PBEsol run on amorphous SiO2 slab bearing 4.1 OH per square nanometer of surface, band of the symmetric C-H stretch of CH3 bonded to C (2 modes per cell) at the reacting site after the step O-H* + SiMe3(NEt2) → O-SiMe2(NEt2)* + CH4, 1.5 nm² surface cell (remark: not checked against measurements; one small patch, and a learned potential made the glass; the product may have lower forms; rough, from few k-points) finished: absolute IR intensity A per cell (E ∥ surface, both directions summed) = 18 km/mol
rev-vdW-DF2 run on Mg in place of one Si atom 5.4 Å below the Si-terminated C49-TiSi2(021) surface, axes a < c < b (remark: this method missed its lab check on pure metals; the real surface would probably be partly covered by its own adatoms) finished: Mg-for-Si substitution energy vs. solid magnesium and silicon = 1.28 eV
RPBE on rescaled r2SCAN geometries run on TaN (P-62m), interstitial B, another low site, B takes a site of N and pushes that atom out, B next to 1 N, host N displaced off the lattice sites, 0.29 Å from the nearest ideal N site (remark: not checked against measurements) finished: site energy relative to the r2SCAN minimum, B surrounded by 1 N with displaced host N, ZPE-uncorrected = 0.06 eV
HSE06 + transition-state theory with a kT/h prefactor run on C_2O≡Si• center near the SiO2/3C-SiC(001) interface, 0.8 Å into the 3C-SiC from interface 1, total charge 0, reaction: Si• + HF → Si-F + H (remark: one path at one site in one model; the released atom ends up bonded, not free; not checked against measurements) finished: log10(kf/s⁻¹) with zero-point energy correction at 125 °C = -5.9, log10(kf/s⁻¹) with zero-point energy correction at 400 °C = 2.0
rev-vdW-DF2 run on reaction Mo(PF3)* → Mo* + PF3* on Mo/Si-terminated tetragonal MoSi2(110) (remark: the saddle has no imaginary mode on a rigid slab) finished: dTS(Mo-F), breaking bond = 3.83 Å, net Bader charge of the adsorbate at the transition state = -0.27 e, E_ZPE(TS) − E_ZPE(IS) = 0.00 eV
r2SCAN ΔSCF on r2SCAN+rVV10 geometries run on clean Ni(111), surface Ni atom (bonded to 9 Ni, and to C of the adsorbate; 0.1 Å above the adsorbate-free surface's top heavy atom; one of 4 alike) beside the adsorbed product of the step CoCp(CO)2 → Co(C5H5)(CO)* + CO*, adsorbate coverage of 1.20 per nm² (remark: its lab check passed, but had no case like this; the product may have lower forms; about the mean of a spin-split line) finished: nickel 2p3/2 core-electron binding energy shift (ΔCEBE) from the same level in the substrate = 0.02 eV, Ni 2p3/2 BE shift from the substrate line (initial-state part only) = -0.42 eV, final-state relaxation term in BE(Ni 2p3/2) − BE(substrate Ni 2p3/2) = 0.44 eV
r2SCAN on HSE06 geometries run on C (Fd-3m), Ag on C's site, charge 0, spin 3/2, about Td symmetry, nucleus: C with 4 C at 1.49 to 1.56 Å, 2.58 Å from the atom with the most spin, mean of 12 alike finished: integrated spin magnetization in the atom's Voronoi volume = 0.003 electrons
r²SCAN run on oxygen vacancy (V_O) close to the interface between amorphous HfO2 and amorphous SiO2 (model 2), 0.3 Å into the amorphous HfO2 from interface 1, total charge 0, reaction: the O vacancy + H2 → 2 H on its cations (remark: one path at one site in one model; the H2 is bound to the site; may include a change elsewhere in the stack; the start was held apart, and is no minimum; not checked against measurements) finished: EIS relative to neutral site + H2(g) = 0.86 eV
HSE06 run on ZnTe (zinc telluride), Ge-for-Zn substitution (GeZn), net spin moment: 0 μB for charge +2, 1 μB for charge +1 (remark: such barriers missed their lab check, and real ones can be far lower) finished: Eb,n (classical, CC diagram, q = +2 before capture) = 1.59 eV, electron capture barrier from Marcus theory (initial charge state +2) = 1.50 eV, classical hole trapping barrier from configuration-coordinate potential energy curves, defect charge +1 before capture = 0.05 eV, Marcus activation energy for hole capture by the defect in charge state +1 = 0.04 eV
HSE06 on r2SCAN geometries run on a-InGaZnO4, Zn atom (bonded to 4 O; 3.03 Å from the defect) at an O vacancy holding one H (charge -1; as H on metal; the missing O was bonded to 3 In and 1 Zn; nearest metals In at 2.1 Å, In at 2.1 Å, In at 2.4 Å, Zn at 2.4 Å and Zn at 3.0 Å) (remark: such values missed their lab check; a learned potential made the glass; it may ionize in a larger cell; metals trap two of the electrons, and in HSE06 such forms are almost never as stable as charge +1) finished: electric quadrupole interaction constant C_Q(⁶⁷Zn) = -16.0 MHz
HSE06 on r2SCAN+rVV10 geometries run on B1-phase ZnO with Mn occupying 8.33% of cation sites, fully relaxed Zn44Mn4O48 supercell, one special quasi-random structure (remark: this method missed its lab check) finished: calculated bandgap energy (counting any defect levels) = 1.6 eV
PBEsol on HSE06 geometries run on Si (elemental silicon), Te-O pair (Te_{Si}–O_{i}), +1 charge state, S = 1/2, symmetry close to Cs (remark: probably depends on the cell's size) finished: spin population summed over all O atoms = 0.01 electrons, spin population summed over all Si atoms = 0.97 electrons, spin population summed over all Te atoms = 0.03 electrons
r2SCAN-D4//ωB97X-D3(BJ) run on the gas-phase ligand exchange Sc(Me-amd)Cp2 + SiH2Cl2 → ScCp2Cl + SiH2ClN(C(CH3)(NCH3))(CH3), Me-amd: N,N'-dimethylacetamidinate (remark: not checked against measurements) finished: 298 K enthalpy of the transition structure for elementary step 1 of 2 on the singlet PES relative to infinitely separated reactants = -4.4 kJ/mol
LAK on r2SCAN geometries run on a-GaZnO (Ga:Zn = 5:1), O atom (bonded to 2 Ga and 1 Zn at 1.83 to 1.93 Å), pristine, quenched model 4 (remark: such values missed their lab check; a learned potential made the glass) finished: NQCC C_Q for ¹⁷O = 4.48 MHz
harmonic transition-state theory on rev-vdW-DF2 run on Langmuir–Hinshelwood step cyclo[CCCH2CHCCHCH2CH](a) + O(a) → cyclo[CCCHCH2CHCCHCH](a) + OH(a) over Pt(111) (remark: this method missed its lab check on barriers) finished: log10 of the forward reaction rate per site in s⁻¹ at unit coverages and 200 °C = -1.0, log10 of the forward reaction rate per site in s⁻¹ at unit coverages and 300 °C = 1.6, log10 of the forward reaction rate per site in s⁻¹ at unit coverages and 400 °C = 3.4, log10 of the site-normalized backward rate constant in s⁻¹ at unit coverages, 300 °C = 2.0
rev-vdW-DF2 run on surface reaction OCFO_ads → CO2_ads + F_ads on single-crystal Ir(100) (remark: this method missed its lab check; the saddle is mainly another motion than the bond's breaking) finished: activation barrier relative to the adsorbed reactant = 0.99 eV
r2SCAN molecular dynamics run on aminated m-HfO2(001) with 3.8 NH2 and 3.8 OH per nm², all in bridging positions, recoil ejection of Hf from the surface, kick along the outward normal to the Hf atom, which has 5 Hf-O and 1 Hf-N bonds to the surface and lies 2.15 Å below the highest atom, 1.06 nm² cell at 0 K, one trajectory after a recoil of 12.29 eV, the departing fragment being the kicked atoms with any ligands that hung on them, less any that have broken away (remark: may be off, as the trajectory didn't conserve energy well) finished: upward displacement of the departing fragment at t = 14.8 fs = 0.52 Å, upward displacement of the departing fragment at t = 31.3 fs = 1.01 Å, upward displacement of the departing fragment at t = 50.8 fs = 1.50 Å, upward displacement of the departing fragment at t = 76.3 fs = 2.02 Å, upward displacement of the departing fragment at t = 109.3 fs = 2.51 Å, upward displacement of the departing fragment at t = 154.3 fs = 3.02 Å
PW6B95-D3(BJ)//ωB97X-D3(BJ) run on exit-channel complex of the gas-phase InF3 + TiCl4 → InClF2 + TiCl3F ligand exchange, singlet state (remark: not checked against measurements) finished: H_rel (298 K, separated reactants as zero) = -207.8 kJ/mol
r²SCAN run on substitutionally H-doped MgZnO2 (Pmc21), H_O on 1.56% of the O sites, 6.6×10²⁰ cm⁻³, ordered alloy, periodic array of neutral dopants, site beside 2 Mg and 2 Zn, at the undoped r2SCAN lattice, site symmetry m (remark: not checked against measurements; another form is close in energy, and other methods may prefer it) finished: spin-orbit correction to the Fermi energy measured from the conduction band minimum of the undoped host with rigid bands at the same electron density = 0.000 eV
r²SCAN run on a-InZnO (In:Zn = 1:2), O atom (bonded to 1 In and 3 Zn; 1.57 Å from the defect) at an O vacancy (charge +2; the missing O was bonded to 2 In and 2 Zn; nearest metals Zn at 1.7 Å, In at 2.2 Å, In at 2.3 Å, Zn at 2.9 Å and Zn at 3.2 Å) (remark: such values missed their lab check; a learned potential made the glass) finished: NQCC C_Q for ¹⁷O = 1.77 MHz, η (EFG) = 0.18
LAK with a full core hole on r2SCAN geometries run on amorphous phase of In-Ga-Zn-O with 1:1:2 cation stoichiometry, O atom (neighbours Ga at 1.81 Å (which has 4 O), Zn at 1.95 Å (4 O), In at 2.05 Å (5 O)), quenched sample no. 6, free of defects, convolved with a 1 eV broadening function, energies calibrated on the observed peak of ZnO (remark: such values missed their lab check; a learned potential made the glass) finished: leading-edge position of the O K-edge XAS at σ_abs = 0.25 Mb = 531.81 eV, centre of gravity of the oxygen K-edge X-ray absorption spectrum over 528–548 eV = 538.93 eV, position of the 1st of 3 absorption peaks at the O K edge = 533.1 eV, energy of the 2nd of 3 maxima in the oxygen K-edge X-ray absorption spectrum = 537.8 eV, position of the 3rd of 3 oxygen K-edge X-ray absorption peaks = 540.0 eV
r2SCAN with HSE06 band edges + a polaron self-interaction correction run on alpha-quartz germanium(IV) oxide (P3_121), Sc-for-Ge substitution (ScGe) (remark: such peaks were too low in GaN; this method missed its lab check on levels) finished: Eem (radiative e⁻ capture, initial charge 0) = 1.70 eV
PBEsol on HSE06 geometries run on AlN (aluminium nitride), Li-S pair (LiAl–SN), charge +2, spin 3/2, about C3v symmetry, nucleus: Al with 4 N at 1.87 to 1.89 Å, 1.89 Å from the atom with the most spin, mean of 6 alike (remark: the ground state is unsure) finished: integrated spin magnetization in the atom's Voronoi volume = -0.001 electrons
r²SCAN run on amorphous Ga-Zn oxide (Ga:Zn = 2:1), Ga atom (bonded to 5 O; 3.63 Å from the defect) at an O vacancy (charge 0; the missing O was bonded to 2 Ga and 1 Zn; nearest metals Ga at 1.4 Å, Ga at 1.6 Å, Zn at 2.4 Å, Ga at 3.1 Å and Ga at 3.3 Å) (remark: such values missed their lab check; a learned potential made the glass) finished: ⁷¹Ga quadrupolar coupling constant C_Q = 11.5 MHz, η (EFG) = 0.86
r2SCAN ΔSCF on r2SCAN+rVV10 geometries run on β-Si3N4 (0001) surface without adsorbates, C atom (bonded to 3 H and Pt; C-Pt 1.99 Å) of intact adsorbed Pt(MeCp)Me3, adsorbate coverage of 0.67 per nm² (remark: its lab check passed, but had no case like this; the surface is metastable, as it has a lower form; partly dissociated, with a bond stretched by over 18%; at best metastable, as a reacted form is lower) finished: C 1s BE (vs. E_vac of the adsorbate-free surface, one-point calibration to experiment) = 290.92 eV
PBEsol on r2SCAN+rVV10 geometries run on shorted FeCAP made of (001)-oriented Pca21 Hf0.5Zr0.5O2 and (100)-oriented, oxygen-terminated RuO2 electrodes, 8 cation planes thick, ordered alloy, rutile RuO2 strained to fit the film, abrupt single-domain model, polarization counted from cubic fluorite, with 1/2 O added and 1/2 H added for each outermost cation at its top interface (remark: not checked against measurements; sensitive to spin; such voltages were far off in lab checks, mostly with the wrong sign) finished: built-in potential at zero displacement field (top minus bottom electron barrier) = 1.04 V
r2SCAN+rVV10 run on free-standing rutile (P42/mnm) TiO2(110) slab with 6 cation layers, 2×1 in-plane supercell, bare slab, 1 Al replacing Ti plus 1 F replacing O in a 38 Å² cell, dopants one cation layer below the surface (remark: not checked against measurements) finished: d_min(Al–F) = 4.12 Å, mean change in the vectors of bonds distant from the dopant sites = 0.02 Å
PBEsol on HSE06 geometries run on GaN (gallium mononitride), Rh-for-Ga substitution (RhGa), charge -1, spin 3/2, about C3v symmetry, nucleus: Rh with 4 N at 2.13 Å, part of the defect and with the most spin finished: integrated spin magnetization in the atom's Voronoi volume = 1.859 electrons
HSE06 on r2SCAN geometries run on a-InZnO (In:Zn = 2:1), O atom (bonded to 3 In and 1 Zn; 2.87 Å from the defect) at an O vacancy (charge +2; the missing O was bonded to 4 In; nearest metals In at 2.3 Å, In at 2.4 Å, In at 2.5 Å, In at 2.8 Å and Zn at 3.4 Å) (remark: such values missed their lab check; a learned potential made the glass) finished: NQCC C_Q for ¹⁷O = -3.76 MHz
LAK on r2SCAN geometries run on a-InGaO (In:Ga = 2:1), In atom (bonded to 5 O; to 6 O without the defect; 2.23 Å from the defect) at an O vacancy (charge 0; the missing O was bonded to 4 In; nearest metals In at 1.6 Å, In at 2.2 Å, In at 2.2 Å, In at 2.6 Å and In at 3.6 Å) (remark: such values missed their lab check, which had only other elements; a learned potential made the glass) finished: quadrupole coupling constant C_Q of ¹¹⁵In = 244 MHz
optB88-vdW//rev-vdW-DF2 run on decomposition of surface-bound SiH2Cl2 to surface-bound SiH2Cl and Cl on Si-terminated IrSi(011) (b < a < c) bearing an Ir precoverage of 19.1 per nm², supercell area of 1.57 nm² (remark: not checked against measurements; the surface itself rearranges; it may split as it lands; an adsorbed state may be short-lived) finished: reaction energy for separately adsorbed reactants and products = -1.42 eV
HSE06 run on bixbyite diindium trioxide (Ia-3), N-for-O substitution (NO), net spin moment: 1 μB for charge +2, 0 μB for charge +1 (remark: one charge is never the lowest (negative U); such energies were too low in their lab check) finished: vertical photoionization energy for electron emission from charge state +1 = 2.27 eV